DFT results

monoclinic MnHAsO4 in P2_1/m / r²SCAN+U / G-modulus 80 GPa / elastic modulus 202 GPa
tetragonal SrNiZnP2 in P4/nmm, NSP calculation / r²SCAN / G-modulus 29 GPa / elastic modulus 78 GPa
monoclinic Tl2TeSe4 in C2/m / r²SCAN+rVV10 / G-modulus 11.2 GPa / elastic modulus 29.8 GPa
rhombohedral CoMnRh2O6 in R3 / r²SCAN+U / G-modulus 83 GPa / elastic modulus 218 GPa
hexagonal LaMgAg in P-62m / PBE / G-modulus 14 GPa / elastic modulus 39 GPa
monoclinic CrCoSiP in P2_1, NSP calculation / r²SCAN / G-modulus 113 GPa / elastic modulus 283 GPa
orthorhombic VMoNi4 in Pmmm / r²SCAN / G-modulus 97 GPa / elastic modulus 257 GPa
monoclinic MnB4 (manganese tetraboride) in P2_1/c / PBE / G-modulus 240.8 GPa / elastic modulus 559 GPa
rhombohedral NaAu3 in R-3m / r²SCAN / G-modulus 28 GPa / elastic modulus 77 GPa
orthorhombic GdMg7 in Cmcm / PBE / G-modulus 18 GPa / elastic modulus 45 GPa
rhombohedral LaYSe2 in R-3m / r²SCAN / G-modulus 35 GPa / elastic modulus 92 GPa
tetragonal Ag2HgSiTe4 in I-42m / r²SCAN+rVV10 / G-modulus 14 GPa / elastic modulus 38 GPa